compound; symmetry; case; method; mean outward shift of the defect site's first shell of neighbours [Å]; largest shift of a host atom [Å]
Hf3P8Si3; C2; neutral hafnium-on-silicon antisite defect (6-fold site), 28-atom supercell; r²SCAN; 0.118; 0.163
Tl2O3; R-3c; neutral O vacancy, 30-atom cell; GGA-PBE; 0.029; 0.199
AgTcO4; I41/a; neutral Ag-on-Tc antisite, 24-atom cell; LDA; 0.252; 0.591
C3NbTa2; P-3m1; neutral niobium monovacancy, 24-atom supercell; LDA; 0.030; 0.102
CoNi3Si8; Pm-3m; neutral silicon monovacancy, 24-atom supercell; GGA-PBE; 0.034; 0.089
MgZnSiO4; Imma; neutral Mg vacancy, 28-atom cell; GGA-PBEsol; 0.090; 0.165
L10 PdZn; P4/mmm; neutral zinc-on-palladium antisite defect, 32-atom supercell; GGA-PBEsol; -0.004; 0.081
α-germanium nitride; -; neutral germanium monovacancy (site 2 of 2), 28-atom supercell; GGA-PBEsol; 0.047; 0.303
Mn2NiO3; P-3m1; neutral manganese monovacancy, 48-atom supercell; GGA-PBE; 0.136; 0.356
Hg2ZnTe3; C2; neutral Hg-on-Zn antisite, under -2% of biaxial strain in the (100) plane (on the ordered crystal's own axes), 24-atom cell; GGA-PBEsol; 0.122; 0.200
In2SeS; Cm; neutral In vacancy (site 1 of 6), 36-atom cell; PBE+D3(BJ); -0.415; 1.513
Ga3Y; P63/mmc; neutral yttrium-on-gallium antisite defect, 24-atom supercell; GGA-PBEsol; 0.040; 0.320
O9Pb3Ti2Zr; Pmm2; neutral lead monovacancy (site 1 of 2), 30-atom supercell; GGA-PBE; 0.125; 0.733
PdSSe; P21/c; neutral sulfur monovacancy, 24-atom supercell; GGA-PBEsol; -0.008; 0.525
rutile hafnium oxide; P42/mnm; neutral oxygen monovacancy, 24-atom supercell; LDA; -0.012; 0.041
ordered Ta0.75Nb0.25; Fm-3m; neutral tantalum-on-niobium antisite defect, 32-atom supercell; GGA-PBEsol; 0.008; 0.017
C4Si; R-3m; neutral carbon-on-silicon antisite defect, 70-atom supercell; r²SCAN; -0.185; 0.193
Ge2STe; Pm; neutral Te vacancy, 32-atom cell; GGA-PBEsol; -0.150; 0.548
IrO4Ti; I-4m2; neutral titanium monovacancy, 30-atom supercell; GGA-PBE; 0.211; 0.401
β-Si3N4; P63/m; neutral N vacancy (site 1 of 2), 42-atom cell; GGA-PBEsol; -0.093; 0.093
ordered W0.5Mo0.5Al5; P312; neutral tungsten-on-aluminum antisite defect (site 5 of 5), 36-atom supercell; GGA-PBE; -0.018; 0.059
layered hexagonal AlN; P63/mmc; neutral Al vacancy, 48-atom cell; GGA-PBE; 0.130; 0.187
Hf2Si8TiW; C222; neutral silicon monovacancy (next to 3 Hf, 9 Si, 1 Ti and 1 W), 24-atom supercell; GGA-PBE; -0.031; 0.132
ordered Ge0.375Si0.625; R3m; neutral germanium monovacancy (site 3 of 3), 32-atom supercell; GGA-PBE; -0.142; 0.241
ordered WS1.5Te0.5; Imm2; neutral sulfur-on-tungsten antisite defect (site 3 of 3), 24-atom supercell; PBE+D3(BJ); 0.035; 0.097
Cd2HgSeTe2; P3m1; neutral cadmium-on-mercury antisite defect, 24-atom supercell; GGA-PBEsol; -0.006; 0.008
ordered In0.75Ga0.25Se0.75S0.25; P3m1; neutral selenium monovacancy (site 2 of 3), 32-atom supercell; PBE+D3(BJ); -0.271; 0.278
nickel aluminate (NiAl2O4); Fddd; neutral nickel monovacancy, 28-atom supercell; GGA-PBEsol; 0.059; 0.076
In3GaPAs3; Pmm2; neutral P-on-In antisite (next to 4 As), 32-atom cell; GGA-PBEsol; -0.117; 0.191
ordered Ge0.5Si0.5S2; I-4; neutral silicon monovacancy, 30-atom supercell; GGA-PBE; -0.533; 0.934
Ge3V; Pm-3n; neutral vanadium monovacancy, 32-atom supercell; GGA-PBEsol; 0.005; 0.013
Al5GaN6; P3m1; neutral aluminum monovacancy (site 1 of 5), 48-atom supercell; GGA-PBEsol; 0.209; 0.209